Calculated properties

Compound  Symmetry  Case  Method  Remark  Result
monoclinic Ni3AlAg2Cu9  Cm  -  r2SCAN  -  total magnetic moment per atom 0.06 Bohr magnetons per atom
trigonal SrFeCr2O8  P-3m1  -2% uniaxial strain along [11-20]  HSE06  -  total magnetic moment per atom 0.33 Bohr magnetons per atom
triclinic C8H26Ga2N4  P-1  -  HSE06+D3  -  cell parameter a 6.082 angstrom; length of lattice vector b 6.906 angstrom; c 8.595 angstrom; mass density 1.569 g/cm³; mean nearest-neighbour (NN) spacing 1.175 angstrom
orthorhombic La2Ti2HfZrPt4  C222  on the lattice of La2Sc2HfZrPt4  HSEsol+SOC  -  calculated band gap 0.00 eV
orthorhombic MgPbZn2Te4  Amm2  -  PBEsol  doubtful: the gap is so narrow that the bands may be inverted  CBM effective mass 0.18 m₀
rhombohedral HgIn4P4Te  R3m  -  PET-OMat-S (machine-learned potential)  -  elastic constant C44 19.94 GPa; polycrystalline Poisson's ratio ν (Hill average) 0.292; polycrystalline longitudinal sound velocity 3.953 km s⁻¹; polycrystalline transverse sound velocity 2.142 km s⁻¹; θD from the mean sound velocity 233.8 K
trigonal NaHf2Cl6  P-31m  -  SCAN  -  mean density of states in a window of roughly ±0.2 eV centred on EF 0.860 states/eV per atom
Pt2AuSn4  R-3m  -  PBEsol  -  heat of formation -0.45 eV atom⁻¹
YGe3  Cmcm  +1% biaxial strain in the (100) plane  HSE06  -  calculated band gap 0.00 eV
orthorhombic Ga4PAsSb2  Amm2  at 0.5 GPa  WC  -  volume per atom 25.1 Å³ per atom
Tl2SnCl6  Fm-3m  -1.5% biaxial strain in the (001) plane  PBEsol  without LO-TO splitting  maximum zone-center phonon frequency (no LO-TO splitting) 310 cm-1
Cr9Ir  C2/m  -  PBEsol+DMFT  -  largest screened d-shell local moment in the paramagnetic phase 0.325 μB; maximum equal-time d-shell moment 1.983 μB; quasi-particle mass in units of the bare band mass 1.290
Ti6O  P-31c  +2% biaxial strain in the (0001) plane, other dimensions held  GFN1-xTB (tight binding)  -  E_strain 16.81 meV/atom; average of the two in-plane principal stresses (tension taken as positive) 6.595 GPa
orthorhombic LuInTe3  Cmc21  -  MACE-MPA-0+D3(BJ) (machine-learned potential)  without LO-TO splitting  maximum zone-center phonon frequency (no LO-TO splitting) 175 cm-1
monoclinic ordered Ta2In0.5Ga0.5  C2/m  -1% biaxial strain in the (001) plane  r2SCAN  -  volume per atom 17.9 Å³ per atom
trigonal LuScH2ClI3  P3m1  -  rVV10  doubtful  CBM effective mass 1.06 m₀